Simulation summary

* trigonal ZrPtS3Te (space group P3m1, No. 156), neutral Zr monovacancy, 24-site supercell, all Δμ = 0 relative to the elemental phases: PET-OMat-S (machine-learned potential) (remark: doubtful: it includes the strain energy of another functional's geometry) defect formation energy 7.03 eV
* tetragonal SrPd4Si2 (space group P4_2/mnm, No. 136), neutral Sr monovacancy, 28-site supercell, all Δμ = 0 relative to the elemental phases: DFT (PBEsol) defect formation energy 2.85 eV
* hexagonal Ti2MoAlC2 (space group P6_3mc, No. 186), neutral Al monovacancy, 48-site supercell, all Δμ = 0 relative to the elemental phases: DFT (r2SCAN) defect formation energy 3.18 eV
* rhombohedral Sr5InAl8 (space group R-3m, No. 166), neutral Al monovacancy (3-fold site), 28-site supercell, all Δμ = 0 relative to the elemental phases: hybrid DFT (HSE06) (remark: doubtful: it includes the strain energy of another functional's geometry) defect formation energy 1.35 eV
* ScNiF5 (space group C2/c), neutral He interstitial, 28-atom cell, from the pure elements: r2SCAN+rVV10 (remark: not the ground state; doubtful: it includes the strain energy of another functional's geometry) defect formation energy 0.34 eV
* tetragonal HfRh2Co (space group P4/mmm, No. 123), neutral Co on the Hf site, 32-site supercell, all Δμ = 0 relative to the elemental phases: DFT (PBEsol) (remark: doubtful: it relaxed to a cell whose proportions differ from the given one's by over 8%) defect formation energy 3.02 eV
* tetragonal PtPd2In (space group P4/mmm, No. 123), neutral Pd on the In site, 32-site supercell, all Δμ = 0 relative to the elemental phases: DFT (r2SCAN) defect formation energy 1.87 eV
* tetragonal Ag2CuAlSe4 (space group I-4, No. 82), neutral Se on the Ag site (site 1 of 2), 32-site supercell, all Δμ = 0 relative to the elemental phases: MACE-MPA-0 (machine-learned potential) defect formation energy 0.72 eV